compound & symmetry & functional & remark & magnetic moment [μB/atom] \\
\hline
CuCl2 & I-42d, tetragonal & r2SCAN+rVV10 & - & 0.0 \\
TiVCrB2 & P42/mnm & r²SCAN & - & 0.0 \\
P2O5 & I2_13, cubic & r²SCAN & - & 0.0 \\
Tm3Co3Ni4B2 & R3m & PBE & 4f moments left out & 0.0 \\
CaB2O4 & P2_1/c, monoclinic & HSE06 & - & 0.0 \\
NaAg3Fe2O6 & C2/m, monoclinic & r2SCAN+U & - & 0.7 \\
O3-NaScO2 & - & PBE & - & 0.0 \\
CrGe & P213 & r²SCAN & - & 0.0 \\
Rb2Zn3GeSb4 & C222, orthorhombic & r2SCAN+rVV10 & - & 0.0 \\
Mn5FeC3 & P2/m & r²SCAN & - & 1.7 \\
Cs3LiPb5 & I4mm & r²SCAN & - & 0.0 \\
RbTe & Pmma, orthorhombic & r2SCAN+rVV10 & - & 0.0 \\
Ba2CuO2(CO3) & I-42m, tetragonal & r²SCAN & - & 0.0 \\
AgFe5O8 & R-3m, rhombohedral & r2SCAN+U & - & 0.4 \\
La5Te4I2 & R-3m, rhombohedral & vdW-DF3-opt2 & - & 0.0 \\
Cs3OCl & Pnma, orthorhombic & PBE & - & 0.0 \\
NbMoAs & Pnma, orthorhombic & PBE & - & 0.0 \\
Pd3Se2S4 & C2/c & r²SCAN & - & 0.0 \\
KNb3Se6 & P6_322, hexagonal & r²SCAN & - & 0.0 \\
V2CH2 & P-3m1 & r²SCAN & - & 0.0 \\
Tl2CrBr4 & P4/mmm, tetragonal & r²SCAN & - & 0.0 \\
Ca2Ag2In & P4/mbm, tetragonal & r²SCAN & - & 0.0 \\
Sr2IrVO6 & Fm-3m, cubic & r²SCAN & - & 0.0 \\
BaBeNH & Pmc21 & PBE & - & 0.0 \\
Cs3RbSn4 & Cc, monoclinic & r²SCAN & - & 0.0 \\
CrOsO4 & P2_12_12, orthorhombic & r2SCAN+U & - & 0.0 \\
Ag2BaSnS4 & I222 & PBE & - & 0.0 \\
Sr2SbI & I41/amd & r2SCAN+rVV10 & - & 0.0 \\
Na5Hg3 & Cmmm, orthorhombic & PBE & - & 0.0 \\
Rb3U3Se2S4 & C2/m, monoclinic & PBE & - & 0.8 \\
Na6CuPd2O6 & Immm, orthorhombic & r²SCAN & - & 0.0 \\
Mn2IrP2 & P4_2/nmc, tetragonal & r²SCAN & - & 0.0 \\